First-principles data

PBEsol predicts that La4Te3SeS3 (No. 5) has a formation enthalpy of -1.79 eV per atom. PBEsol+D3 predicts that Zn2GeSeS3 (Cm) has a formation enthalpy of -0.58 eV per atom. PBEsol predicts that TaYN2O (No. 42) has a formation enthalpy of -1.99 eV per atom. revTPSS gives AlSnS2 (aluminum tin sulfide) (No. 140) (remark: doubtful: it includes the strain energy of another functional's geometry) a formation enthalpy of -0.74 eV per atom. r²SCAN gives AgTe2S (No. 8) a formation enthalpy of 0.03 eV per atom. MS0 gives In3BP4 (No. 115) a formation enthalpy of 0.00 eV per atom. PBEsol gives Lu2Zr2S7 (lutetium zirconium sulfide) (No. 227) a formation enthalpy of -1.57 eV per atom. PET-MAD-S 1.6 (machine-learned potential) predicts that NaTlTe2 (sodium thallium telluride) (No. 115) has a formation enthalpy of -0.51 eV per atom.